Q: What does r²SCAN+rVV10, without spin-orbit coupling, over all directions give for Bi2Ge2S5 (space group P-3m1)?
A: The electron effective mass m* is 0.27 m_0.

Task: estimate the HSE06 with spin-orbit coupling where it matters, over all directions result for ZnCN<sub>2</sub> (zinc carbodiimide) (space group I-42d).
Answer: electron effective mass m* 0.79 m_0